Computed values

DFT (PBEsol) run on AlZn7 (I4/mmm), (100) surface plane, t_film = 7.7 Å finished: D(E) averaged from about 0.2 eV below to about 0.2 eV above EF = 0.412 states/eV per atom
DFT (PBEsol) run on Zr2Al3 (Fdd2) finished: D(E) averaged from about 0.2 eV below to about 0.2 eV above EF = 0.570 states/eV per atom
TM run on IrCo2Ni, (11-20) film, about 8 Å thick, with Pt for the outermost Co finished: D(E) averaged from about 0.2 eV below to about 0.2 eV above EF = 1.240 states/eV per atom, spin polarisation of the electronic states near the Fermi level = -38.71 %, largest atomic spin magnetic moment = 1.864 Bohr magnetons
r2SCAN+SOC run on Ir2Zr (I4_1/amd), (001) surface plane, t_film = 18.5 Å finished: D(E) averaged from about 0.2 eV below to about 0.2 eV above EF = 0.736 states/eV per atom
DFT (PBEsol) run on Ag2Au5 (C2/c), (001) surface plane, t_film = 7.5 Å finished: D(E) averaged from about 0.2 eV below to about 0.2 eV above EF = 0.309 states/eV per atom
SG4 run on MoNi2Ti3 (P4/mmm), (110) surface plane, t_film = 4.4 Å (remark: doubtful) finished: D(E) averaged from about 0.2 eV below to about 0.2 eV above EF = 1.174 states/eV per atom
HSE06 hybrid DFT run on AlLaZn (Imm2), (100) surface plane, t_film = 4.6 Å finished: D(E) averaged from about 0.2 eV below to about 0.2 eV above EF = 0.887 states/eV per atom
r2SCAN meta-GGA run on AuZnZr2 (P4/mmm), (110) surface plane, t_film = 6.6 Å finished: D(E) averaged from about 0.2 eV below to about 0.2 eV above EF = 1.052 states/eV per atom
DFT (PBEsol) run on LaTaSi3, (11-20) film, about 9 Å thick (on the ordered crystal's own axes), with Sn for the outermost Si finished: D(E) averaged from about 0.2 eV below to about 0.2 eV above EF = 0.569 states/eV per atom
DFT (PBEsol) run on Ga3LaPt (I4mm), (100) surface plane, t_film = 4.3 Å finished: D(E) averaged from about 0.2 eV below to about 0.2 eV above EF = 0.947 states/eV per atom
DFT (PBEsol) run on Fe4MoTa (P-3m1), (10-10) surface plane, t_film = 4.0 Å finished: D(E) averaged from about 0.2 eV below to about 0.2 eV above EF = 1.309 states/eV per atom, spin polarisation of the electronic states near the Fermi level = -34.59 %, largest atomic spin magnetic moment = 2.287 Bohr magnetons
HSE06 hybrid DFT run on AlCo2Ni (I-4m2) finished: D(E) averaged from about 0.2 eV below to about 0.2 eV above EF = 0.372 states/eV per atom, spin polarisation of the electronic states near the Fermi level = -27.16 %, largest atomic spin magnetic moment = 1.911 Bohr magnetons
r2SCAN+SOC run on AgAu2In (I-4m2) finished: D(E) averaged from about 0.2 eV below to about 0.2 eV above EF = 0.283 states/eV per atom, average vF = 11.03 10⁵ m/s
r2SCAN meta-GGA run on CuFeSb, (100) film, about 8 Å thick finished: D(E) averaged from about 0.2 eV below to about 0.2 eV above EF = 0.560 states/eV per atom, spin polarisation of the electronic states near the Fermi level = -13.39 %, largest atomic spin magnetic moment = 2.864 Bohr magnetons
WC run on Br5ClLa4 (C2/m) finished: D(E) averaged from about 0.2 eV below to about 0.2 eV above EF = 0.460 states/eV per atom
HISS run on InPt4 (I4/m), (100) surface plane, t_film = 9.4 Å finished: D(E) averaged from about 0.2 eV below to about 0.2 eV above EF = 0.419 states/eV per atom
r2SCAN meta-GGA run on NbNi2Pt6 (C2/m), (100) surface plane, t_film = 11.0 Å finished: D(E) averaged from about 0.2 eV below to about 0.2 eV above EF = 0.847 states/eV per atom
r2SCAN+rVV10 run on HfNiRhZn (I-4m2), (100) surface plane, t_film = 4.0 Å finished: D(E) averaged from about 0.2 eV below to about 0.2 eV above EF = 0.649 states/eV per atom
r2SCAN meta-GGA run on Au3Ni4 (I4/mmm), (101) surface plane, t_film = 8.2 Å finished: D(E) averaged from about 0.2 eV below to about 0.2 eV above EF = 0.666 states/eV per atom, spin polarisation of the electronic states near the Fermi level = -50.05 %, largest atomic spin magnetic moment = 0.946 Bohr magnetons
MGGAC run on YSc2Ir3 (P4/mmm), (110) surface, 6.8 Å film (remark: doubtful) finished: D(E) averaged from about 0.2 eV below to about 0.2 eV above EF = 0.533 states/eV per atom
BEEF-vdW run on TiTaMo3 (Fmm2), (100) surface, 9.5 Å film finished: D(E) averaged from about 0.2 eV below to about 0.2 eV above EF = 1.176 states/eV per atom
DFT (PBEsol) run on Ag3Te2 (P-42_1m), (101) surface plane, t_film = 8.3 Å finished: D(E) averaged from about 0.2 eV below to about 0.2 eV above EF = 0.562 states/eV per atom
BEEF-vdW run on AgCu3 (P4/mmm), (110) surface plane, t_film = 7.6 Å (remark: doubtful) finished: D(E) averaged from about 0.2 eV below to about 0.2 eV above EF = 0.343 states/eV per atom
HSE06 hybrid DFT run on BiTeU (P4/nmm) finished: D(E) averaged from about 0.2 eV below to about 0.2 eV above EF = 0.304 states/eV per atom, spin polarisation of the electronic states near the Fermi level = 51.97 %, largest atomic spin magnetic moment = 2.710 Bohr magnetons
DFT-LDA run on Bi2U (P4/nmm), (100) surface plane, t_film = 11.0 Å (remark: not the ground state) finished: D(E) averaged from about 0.2 eV below to about 0.2 eV above EF = 3.454 states/eV per atom, spin polarisation of the electronic states near the Fermi level = 84.96 %, largest atomic spin magnetic moment = 2.210 Bohr magnetons
r2SCAN meta-GGA run on Fe4MgRh5 (P4/mmm), (110) surface plane, t_film = 6.3 Å finished: D(E) averaged from about 0.2 eV below to about 0.2 eV above EF = 0.545 states/eV per atom, spin polarisation of the electronic states near the Fermi level = -55.59 %, largest atomic spin magnetic moment = 3.486 Bohr magnetons
rMS-RPBEl run on MnTiW2 (F-43m), (110) surface plane, t_film = 6.5 Å finished: D(E) averaged from about 0.2 eV below to about 0.2 eV above EF = 1.075 states/eV per atom, spin polarisation of the electronic states near the Fermi level = 0.05 %, largest atomic spin magnetic moment = 2.934 Bohr magnetons
DFT (PBEsol) run on CaNi2P4 (Fddd), (010) surface, 11.5 Å film finished: D(E) averaged from about 0.2 eV below to about 0.2 eV above EF = 0.420 states/eV per atom
DFT-LDA run on MnRbSe2 (I-4m2) finished: D(E) averaged from about 0.2 eV below to about 0.2 eV above EF = 0.474 states/eV per atom, average vF = 3.061 10⁵ m/s, spin polarisation of the electronic states near the Fermi level = 94.74 %, largest atomic spin magnetic moment = 3.548 Bohr magnetons
DFT (PBEsol) run on IrNiSb2Sr, thin (100)-oriented layer, thickness ≈ 11 Å, indices referred to the ordered cell, Ru substituted for the outermost Ir finished: D(E) averaged from about 0.2 eV below to about 0.2 eV above EF = 0.713 states/eV per atom
MVS run on Ca2Pd3Sc, thin (101)-oriented layer, ~10 Å thick, indexed on the ordered crystal's axes finished: D(E) averaged from about 0.2 eV below to about 0.2 eV above EF = 0.591 states/eV per atom
DFT (PBEsol) run on NbRu3Ti2, thin (110)-oriented layer, approx. thickness: 9 Å, orientation: {110} (parent cubic basis), substitution: Ir for outermost Ru finished: D(E) averaged from about 0.2 eV below to about 0.2 eV above EF = 0.521 states/eV per atom